orthorhombic La$_{2}$Pd$_{3}$Ga$_{2}$ (Cmcm) by r2SCAN meta-GGA => bulk modulus 93 GPa
monoclinic Zr$_{8}$C$_{2}$N$_{3}$ (C2/m) by r2SCAN meta-GGA => elastic constant (C11) 313 GPa, elastic constant (C12) 101 GPa, elastic constant (C13) 108 GPa, elastic constant (C22) 341 GPa, elastic constant (C23) 123 GPa, elastic constant (C33) 317 GPa
NiIn2Se4 (P1) by r²SCAN+rVV10 => hole mass (at 21° from [01−1]) 0.19 m_e, hole mass (at 11° from a) 0.93 m_e, hole mass (at 17° from [011]) 4.4 m_e
tetragonal LaY$_{4}$Rh$_{5}$ (P4/mmm) by r2SCAN meta-GGA => wavelength (dip in reflectance) 480 nm, reflectance (dip in reflectance) 38 %
monoclinic Ag$_{3}$Mg$_{2}$SnS$_{6}$ (C2/m) by r2SCAN meta-GGA => states at Fermi level with spin-orbit coupling 0.49 per eV per atom
tetragonal Y$_{2}$Ni$_{4}$ZnAs$_{3}$ (P-4m2) by r2SCAN meta-GGA => resistivity times mean free path along worst axis 20.0 ×10⁻¹⁶ Ω m²
hexagonal HfTiInC (P-6m2) by r2SCAN meta-GGA => interband ε2 (3 eV) 12, interband ε2 (5 eV) 11
trigonal Ba$_{2}$CuPtO$_{6}$ (P-3m1) by r²SCAN+U => sizes of spin moments (with spin-orbit coupling, Cu) 0.84 μB, net spin moment (with spin-orbit coupling) 1.65 μB per formula unit
monoclinic MgZr$_{2}$Pd$_{2}$Zn$_{2}$ (C2/m) by r2SCAN meta-GGA => interband ε2 (3 eV) 9.3, interband ε2 (5 eV) 9.8
orthorhombic Sr$_{3}$Ni$_{6}$Sb$_{4}$As$_{2}$ (Immm), 121Sb Mössbauer spectrum by r2SCAN meta-GGA => isomer shift against InSb (Sb) 1.02 mm/s, quadrupole coupling (Sb) -9.95 mm/s, field gradient Vzz (Sb) 22.7 ×10²¹ V/m², field gradient's asymmetry (Sb) 0.15
hexagonal ZrReSi (P-62m) by r2SCAN meta-GGA => elastic constant (C11) 407 GPa, elastic constant (C12) 138 GPa, elastic constant (C13) 143 GPa, elastic constant (C33) 334 GPa, elastic constant (C44) 165 GPa
orthorhombic ZrAsS (Immm) by r2SCAN meta-GGA => reflectance (450 nm) 42 %, reflectance (550 nm) 46 %, reflectance (633 nm) 47 %, reflectance (650 nm) 46 %